At the GW (G0W0@r2SCAN) level, a neutral Se interstitial in Y2MnSe4 (Fd-3m) (28-atom cell) shows a theoretical widest gap in the density of states around E_F of 1.605 eV and a theoretical electronic gap between occupied and empty levels of 1.605 eV.